antifluorite dilithium telluride; optB86b-vdW; formation energy: -1.06 eV/atom; vs experiment: formation enthalpy -355.64 kJ/mol (298.15 K)
Ti7Al13 [Pmmm]; r²SCAN; formation energy: -0.43 eV/atom